We ran PBE on Sc2InN3 [P-3m1, No. 164] (at 1.5 GPa) and found that its volume is 12 Å³ per atom. When Mo2SeTe3 [P-6m2, No. 187] is calculated with LDA, the volume is 23 Å³ per atom. We ran PBE on FeCo3PtNi3 [P4mm] (+1% uniaxial strain along [001]) and found that its volume is 12 Å³ per atom. We ran r2SCAN on BaSr2Sn3O9 [P4/mmm] and found that its volume is 14 Å³ per atom.